DFT results

At the transition-state theory on HSE06-D3(BJ)//r2SCAN+rVV10 level, the reaction O-H* + Hf(MeCp)2Me(OMe) → O-Hf(MeCp)2Me* + MeOH (Hf(MeCp)2Me(OMe) = methoxo(methyl)bis(methylcyclopentadienyl)hafnium) on Si(100)-(2×1) surface with one OH and one H per dimer and all OH groups aligned on one side of the row (at a gas pressure of 10 Pa, in a 1.18 nm² simulation cell) (remark: r2SCAN+rVV10 missed its lab check on sticking probabilities) shows a log10 of the net turnover frequency in s⁻¹ at 150 °C, neglecting competing reactions of 2.9, a log10 of the net turnover frequency in s⁻¹ at 250 °C, neglecting competing reactions of 1.5, a log10 of the net turnover frequency in s⁻¹ at 350 °C, neglecting competing reactions of 0.5 and a log10 of the net turnover frequency in s⁻¹ at 450 °C, neglecting competing reactions of -0.2. At the transition-state theory on optB88-vdW//r2SCAN+rVV10 level, Mo(CO)6 adsorbed on a full inhibitor layer of octylphosphonic acid (bound by OctPO3H2 + OH* → PC8H18O3* + H2O; 4.1 per nm²) on amorphous SiO₂ with 4.1 OH per 100 Å² of surface (1.45 nm² supercell) (remark: not checked against measurements; one patch of a glass that a learned potential made; the slab has a lower form; with estimated vibrations) shows an Arrhenius activation energy for molecular desorption (250 °C) of 0.58 eV, a log10[k_des,mol (s⁻¹)] at 150 °C of 9.5, a log10[k_des,mol (s⁻¹)] at 250 °C of 10.8 and a log10[k_des,mol (s⁻¹)] at 350 °C of 11.7. According to r2SCAN+rVV10, the reaction N-H* + HfCl4 → N-HfCl3* + HCl at a full inhibitor layer of pinacolborane (bound by HBpin + H* → BC6H12O2* + H2; 1.7 per nm²) on amorphous Si₃N₄ with surface densities of 4.3 NH₂ and 4.3 NH per nm² (1.16 nm² supercell) (remark: not checked against measurements; an unconfirmed saddle; its edge-sharing tetrahedra may be unusually reactive; one patch of a glass that a learned potential made; the slab has a lower form) has a transition-state energy relative to the separated reactants of -0.35 eV, a reaction barrier from the adsorbed state of 1.27 eV and an increase in TS energy caused by the inhibitor, relative to the uninhibited surface, each at its best site of 0.94 eV. At the transition-state theory on ωB97M-V//r2SCAN+rVV10 level, the reaction C5H13O2Si* + H2 → C5H14O2Si + H* at a full inhibitor layer of trimethoxy(propyl)silane (bound by Si(nPr)(OMe)3 + H* → SiC5H13O2* + CH4O; 2.0 per nm²) on amorphous WO₃, OH coverage 4.1 nm⁻² (native WOx model) (at a gas pressure of 10 Pa, in a 1.46 nm² simulation cell) (remark: r2SCAN+rVV10 missed its lab check on layers' densities and losses; one patch of a glass that a learned potential made; the saddle covers only part of the step; with estimated vibrations) shows a log10 of the first-order rate constant for reaction of the adsorbed species, in s⁻¹, at 250 °C of -15.5. According to transition-state theory on rev-vdW-DF2//r2SCAN+rVV10, the reaction Ru(EtCp)2 → C14H17Ru* + H* (by C-H scission; Ru(EtCp)2 = bis(ethylcyclopentadienyl)ruthenium) at a full inhibitor layer of phenol (bound by phenol → C6H5O* + ½ H2; 2.5 per nm²) on bare Ru(0001) (1.57 nm² cell, gas at 10 Pa) (remark: not checked against measurements; the inhibitors move aside, over an unknown barrier; with estimated vibrations) has an Arrhenius parameter Ea for the rate constant from the adsorbed state at 250 °C of 2.26 eV, a log10 of the first-order rate constant for reaction of the adsorbed species, in s⁻¹, at 250 °C of -8.9, a log10 of the reverse rate constant in s⁻¹ at 250 °C of 6.4 and a log10 of the fraction of impinging molecules that react at 250 °C of -20.2. At the transition-state theory on HSE06-D3(BJ)//r2SCAN+rVV10 level, tetrakis(dimethylamido)hafnium adsorbed on a full inhibitor layer of butylphosphonic acid (bound by BuPO3H2 → PC4H10O3* + H*; 2.8 per nm²) on wurtzite CoO(0001) with 5.7 bridging OH per nm² (a model of cobalt's native oxide) (1.40 nm² cell) (remark: not checked against measurements; with estimated vibrations) shows an Arrhenius activation energy for molecular desorption (250 °C) of 0.90 eV, a log10[k_des,mol (s⁻¹)] at 150 °C of 8.4, a log10[k_des,mol (s⁻¹)] at 250 °C of 10.4 and a log10[k_des,mol (s⁻¹)] at 350 °C of 11.8. At the ωB97M-V//r2SCAN+rVV10 level, the reaction Ru(acac)2(CO)2 → RuC12H14O6* (in which its C bonds to the surface's O; Ru(acac)2(CO)2 = bis(acetylacetonato)dicarbonylruthenium) on amorphous TiO2 with 4.1 OH per nm² (1.46 nm² cell) (remark: not checked against measurements; one patch of a glass that a learned potential made) shows a final-state energy with products adsorbed, relative to reactants at infinite separation of -0.47 eV. At the RPBE//r2SCAN+rVV10 level, Mo(CO)6 adsorbed on Cu(100), with half a layer of Cl in fourfold hollows (c(2×2)) (1.01 nm² cell) (remark: not checked against measurements) shows a molecular adsorption energy (negative if bound) of 0.26 eV. According to transition-state theory on r2SCAN+rVV10, the reaction C6H9* + H2O → hexyne + OH* at a full inhibitor layer of 3-hexyne (bound by hexyne → C6H9* + ½ H2; 3.0 per nm²) on Pt(111) (clean surface) (at a gas pressure of 10 Pa, in a 1.67 nm² simulation cell) (remark: this method missed its lab check on layers' densities and losses; the loss may only thin the layer) has a log10 of the net turnover frequency in s⁻¹ at 150 °C, neglecting competing reactions of -21.6, a log10 of the net turnover frequency in s⁻¹ at 250 °C, neglecting competing reactions of -15.6, a log10 of the net turnover frequency in s⁻¹ at 350 °C, neglecting competing reactions of -11.6 and a log10 of the net turnover frequency in s⁻¹ at 450 °C, neglecting competing reactions of -9.0. At the HSE06-D3(BJ)//r2SCAN+rVV10 level, methoxo(methyl)bis(methylcyclopentadienyl)hafnium adsorbed on amorphous InGaZnO₄ with 6.9 OH per 100 Å² of surface (1.16 nm² supercell) (remark: not checked against measurements; one patch of a glass that a learned potential made; the slab has a lower form) shows a molecular adsorption energy (negative if bound) of -1.66 eV. At the optB88-vdW//r2SCAN+rVV10 level, the reaction O-H* + MoO2(acac)2 → O-MoO2(acac)* + Hacac (MoO2(acac)2 = bis(acetylacetonato)dioxomolybdenum) on model native oxide of Cu: Cu₂O(100), bridging OH coverage 5.6 per nm² (1.43 nm² supercell) (remark: not checked against measurements) shows an E(separated products) − E(separated reactants) of -0.74 eV. At the transition-state theory on r2SCAN+rVV10 level, tetraisopropoxohafnium adsorbed on Co(0001) (clean surface) (1.47 nm² supercell) shows an Arrhenius activation energy for molecular desorption (250 °C) of 2.59 eV, a log₁₀ of the Arrhenius prefactor for desorption of the intact molecule, in s⁻¹, at 250 °C of 21.7, a log10[k_des,mol (s⁻¹)] at 150 °C of -9.1, a log10[k_des,mol (s⁻¹)] at 250 °C of -3.2, a log10[k_des,mol (s⁻¹)] at 350 °C of 0.8 and a log10[k_des,mol (s⁻¹)] at 450 °C of 3.6. At the transition-state theory on r2SCAN+rVV10 level, the reaction SiH3(NSi2H6) → SiH2(NSi2H6)* + H* on bare TiN(100) surface (at a gas pressure of 10 Pa, in a 1.16 nm² simulation cell) (remark: this method missed its lab check on sticking probabilities; assumes that the H is carried off) shows a log10 of the net turnover frequency in s⁻¹ at 150 °C, neglecting competing reactions of 2.0 and a log10 of the net turnover frequency in s⁻¹ at 450 °C, neglecting competing reactions of 3.0. At the transition-state theory on rev-vdW-DF2//r2SCAN+rVV10 level, tricarbonyl(trimethylenemethane)ruthenium adsorbed on bare TiC(100) surface (at a gas pressure of 10 Pa, in a 1.21 nm² simulation cell) (remark: not checked against measurements; a lower, reacted state exists) shows a log10 of the equilibrium fractional coverage by the intact molecule at 250 °C, ignoring reactions of -2.8. According to transition-state theory on rev-vdW-DF2//r2SCAN+rVV10, H2O adsorbed on a full inhibitor layer of iodoethane (bound by EtI → C2H5* + I*; 1.7 per nm²) on amorphous HfO₂ with 6.7 OH per 100 Å² of surface (at a gas pressure of 10 Pa, in a 1.19 nm² simulation cell) (remark: r2SCAN+rVV10 missed its lab check on layers' densities and losses; one patch of a glass that a learned potential made) has a log10 of the equilibrium fractional coverage by the intact molecule at 250 °C, ignoring reactions of -5.9. According to ωB97M-V//r2SCAN+rVV10, the reaction Ru(chd)(CO)2* + H2 → RuH(CO)2(chd·H)* on hydroxylated monoclinic ZrO2(-111), with 4.5 bridging OH per nm², carrying the product of Ru(chd)(CO)3 → Ru(chd)(CO)2* + CO (1.33 nm² supercell) (remark: not checked against measurements; other bonds change too; the path runs on past a lower product; the reference surface relaxed to a lower form) has a final-state energy with products adsorbed, relative to reactants at infinite separation of 0.53 eV.